When Ca$_{2}$Ir$_{2}$Zn$_{3}$Sn (space group Cm) is calculated with DFT (r2SCAN), the V$_{zz}$ at the Sn nucleus is 7.01 ×10²¹ V/m² and the η of the EFG at Sn is 0.76. We ran DFT (r2SCAN) on SrRh6P4 (space group P-6m2) and found that its V$_{zz}$ at the Sr nucleus is -2.27 ×10²¹ V/m², its η of the EFG at Sr is 0.00, its Sr quadrupolar coupling constant C$_{Q}$ (absolute value) is 16.7 MHz and its max. NQR freq. (Sr) is 2.78 MHz.